First-principles data

| compound | symmetry | system | method | remark | result |
|---|---|---|---|---|---|
| Mo2Si | P6_222 | - | r2SCAN | - | modulus of elasticity in shear 146 GPa; elastic modulus 369 GPa |
| VRuRh6Ir | Cmmm | - | r2SCAN | - | photon-energy span of the hyperbolic band 0.00 eV; CIELAB chroma 1; CIE L* 90; color coordinate a* 0.00; b* 1; minimum principal-axis plasma energy ħω_p,min 4.06 eV |
| CuHgTeBr | Pmma | - | r2SCAN with independent particles and HSE06's gap | - | polarization-dependent absorption edge shift 0.16 eV; ε_∞ (IPA) 6.77; maximum theoretical power conversion efficiency (PCE) of a solar absorber layer 30 nm thick 7.3 %; α(589 nm) 0.08 per μm |
| HfSnO4 | P21/c | (011) surface | r2SCAN | - | surface energy per unit area 1.55 J m-2 |
| Fe2Pt2O7 | C2/c | - | r2SCAN+U | - | atomic volume 10.5 Å3/atom |
| AcCdPO | R-3m | - | r2SCAN | - | a-axis lattice thermal conductivity at 300 K (r2SCAN, phonon BTE) 6.34 W m-1 K-1; κ_lat,b (300 K, BTE, r2SCAN) 6.34 W m-1 K-1; c-axis lattice thermal conductivity at 300 K from the Boltzmann transport equation with r2SCAN 3.92 W m-1 K-1; mean free path above which phonons carry half of the heat at 300 K (Boltzmann transport, r²SCAN) 45.0 nm; mean κ_lat at 300 K with no phonon–isotope scattering (r2SCAN phonon BTE) 5.59 W m-1 K-1; proportion of heat-carrying phonon scattering due to four-phonon interactions in an r2SCAN BTE calculation at 300 K 10.7 % |
| YScTe2Se2 | P-1 | temperature: 600, bands: hse06, carriers: electrons, doping: 19 | strained cells' stresses (r2SCAN) | - | longitudinal elastic stiffness given to AMSET 74 GPa |
| SrCaCoN2 | C2/m | - | r2SCAN | without scattering by spins | a-axis lattice thermal conductivity at 300 K (r2SCAN, phonon BTE) 5.03 W m-1 K-1; κ_lat,b (300 K, BTE, r2SCAN) 7.15 W m-1 K-1; c-axis lattice thermal conductivity at 300 K from the Boltzmann transport equation with r2SCAN 5.53 W m-1 K-1; mean κ_lat at 300 K with no phonon–isotope scattering (r2SCAN phonon BTE) 6.74 W m-1 K-1; r2SCAN-BTE phonon thermal conductivity at 300 K, maximised over all directions 8.57 W m-1 K-1 |
| Cu2TaNbO6 | C2 | - | r2SCAN+U | - | mass density 5.43 g/cm3; E_hull (compound itself excluded from the hull) 77 meV/atom |
| Li4ON2 | P4/mmm | - | r2SCAN | - | modulus of elasticity in shear 42 GPa; elastic modulus 105 GPa |
| GaVO4 (gallium orthovanadate) | P3_121 | - | r2SCAN | - | enthalpy of formation -2.31 eV atom⁻¹ |
| MnAlSi | P4/nmm | (100) surface | r2SCAN | - | surface energy per unit area 1.66 J m-2 |